Computed values

crystal	space group	system	theory	remark	result
bixbyite Y2O3	-	Ca(Y) center, on the Y site with 6 O neighbours at a mean 2.28 Å, net spin 1 μB at charge 0 and 0 μB at charge -1	r²SCAN	the same atoms are lower as another defect; depends on the cell's size; the host also self-traps holes; such energies were too low in their lab check	vertical photoionization energy for hole emission from charge state 0 0.45 eV
monoclinic HfO2	P21/c	Si on Hf's site next to a vacancy of O, on the O site with 3 Hf neighbours at a mean 2.08 Å, net spin 0 μB at charge 0 and 1 μB at charge -1	HSE	such energies were too low in their lab check	E_abs for electron photoemission to the conduction band from q = -1 (vertical) 2.35 eV